Computed values

Within hybrid DFT (HSE06), an undercoordinated Si site (one dangling bond, three bonds to O) occupied by Al instead of Si near the interface of SiO2 on {0001}-oriented 4H-SiC (depth 4.6 Å from interface 1 into amorphous SiO2, 4H-SiC Si face (0001)) (remark: one site in one model; a hybrid's energy for a metal is a doubtful reference; not checked against measurements) is found to have a passivation reaction energy (negative if exothermic) exchanging atoms with fcc Al and Si (Fermi level at mid-gap of 4H-SiC) of -1.28 eV.